First-principles data

1. Cd2SeTe in No. 160: PBEsol+D3 (remark: doubtful: it includes the strain energy of another functional's geometry) energy relative to the R-3m structure -49.48 meV/atom